Computed values

compound & space group & theory & mixing energy relative to Ag and Pd in the Fm$\bar{3}$m structure [meV atom⁻¹] \\
\hline
L10 AgPd & P4/mmm & MACE-MPA-0 (machine-learned potential) & -33.86 \\